Computed values

At the HSE level, CuHgSCl in Pmma, No. 51 shows a computed E_gap of 2.05 eV. When CuHgSCl (orthorhombic) is measured, the band gap is 1.52 eV (298 K).
At the r²SCAN level, Mg4AgAu5 in P4/mmm, No. 123 shows a computed E_gap of 0.00 eV.